Compound  Space group  Case  Theory  Total magnetic moment per cell [Bohr magnetons]  Largest on-site spin moment [Bohr magnetons]
Zr7CrN8  R-3m  neutral Zr vacancy (site 1 of 4), 48-atom cell  HSE06  7.378  2.541